At the r²SCAN level, BaCu2F8 (I-4) shows a bulk elastic modulus of 29 GPa.
At the r²SCAN level, cubic Ba2 In1 O6 Os1 (Fm-3m) shows a max. atomic-sphere spin moment ms of 1.36 μ_B.
According to r²SCAN, monoclinic N3 Tb1 W1 (P21/m) has an electron DOS effective mass of 0.94 m_0, a conduction band effective density of states Nc at room temperature of 2.3e+19 per cm³, a spacing of the two lowest CBs of 0.84 eV, an effective mass of holes of 0.97 m_0, a density-of-states mass md* for holes of 2.9 m_0 and a VB effective density of states at room temperature of 1.2e+20 per cm³.
According to r2SCAN+rVV10, monoclinic Cs2 Pb2 Se2 Te1 (C2/m) has a ΔHf of -0.89 eV per atom.